crystal  space group  case  method  remark  result
Nb<sub>0.5</sub>Gd<sub>0.5</sub>B<sub>2</sub>  No. 191  randomly substituted solid solution  r²SCAN  -  mean nearest neighbour distances (Nb–B) 2.55 Å; mean nearest neighbour distances (Gd–B) 2.61 Å
CdGe0.25Si0.75As2  I-42d  random alloy  r2SCAN+rVV10  -  mean nearest neighbour distances (Ge–As) 2.43 Å; mean nearest neighbour distances (Si–As) 2.36 Å
Ge0.933Cd0.067Te  R3m  random alloy  r2SCAN+rVV10  The semilocal gap was 0.08 eV narrower at other k-points than at the end members' valleys, so the gap is too wide by about that  mean nearest neighbour distances (Ge–Te) 3.02 Å; mean nearest neighbour distances (Cd–Te) 3.05 Å
ZnSn<sub>0.125</sub>Si<sub>0.875</sub>As<sub>2</sub>  No. 122  randomly substituted solid solution  r2SCAN+rVV10  -  mean nearest neighbour distances (Sn–As) 2.57 Å; mean nearest neighbour distances (Si–As) 2.37 Å
Ba<sub>3</sub>V<sub>0.2</sub>Nb<sub>1.8</sub>O<sub>8</sub>  No. 166  randomly substituted solid solution  r²SCAN  -  mean nearest neighbour distances (V–O) 1.72 Å; mean nearest neighbour distances (Nb–O) 1.85 Å
CuAl(S<sub>0.75</sub>Se<sub>0.25</sub>)<sub>2</sub>  No. 122  randomly substituted solid solution  r²SCAN  -  mean nearest neighbour distances (Cu–S) 2.31 Å; mean nearest neighbour distances (Cu–Se) 2.43 Å; mean nearest neighbour distances (Al–S) 2.27 Å; mean nearest neighbour distances (Al–Se) 2.38 Å
PdTe<sub>0.75</sub>Bi<sub>0.25</sub>  No. 194  randomly substituted solid solution  r²SCAN  -  mean nearest neighbour distances (Pd–Te) 2.81 Å; mean nearest neighbour distances (Pd–Bi) 2.86 Å
AlGaN (75% Al)  No. 186  randomly substituted solid solution  r²SCAN  -  mean nearest neighbour distances (Al–N) 1.89 Å; mean nearest neighbour distances (Ga–N) 1.94 Å
(Gd<sub>0.25</sub>Dy<sub>0.75</sub>)<sub>2</sub>O<sub>3</sub>  No. 206  randomly substituted solid solution  r²SCAN  -  mean nearest neighbour distances (Gd–O) 2.32 Å; mean nearest neighbour distances (Dy–O) 2.28 Å
GdGa<sub>0.375</sub>Sc<sub>0.625</sub>O<sub>3</sub>  No. 62  randomly substituted solid solution  r²SCAN  -  mean nearest neighbour distances (Ga–O) 2.01 Å; mean nearest neighbour distances (Sc–O) 2.09 Å
Zn<sub>2</sub>MoO<sub>4</sub>(Se<sub>0.5</sub>Te<sub>0.5</sub>O<sub>3</sub>)  No. 4  randomly substituted solid solution  r²SCAN  -  mean nearest neighbour distances (Se–O) 1.72 Å; mean nearest neighbour distances (Te–O) 1.89 Å
Ti0.75Mn0.25B2  P6/mmm  random alloy  r²SCAN  -  mean nearest neighbour distances (Ti–B) 2.37 Å; mean nearest neighbour distances (Mn–B) 2.36 Å